Simulation summary

1. Ni15CuSn4 in P4/mmm: r2SCAN total spin moment (SOC included) 3.19 μB per formula unit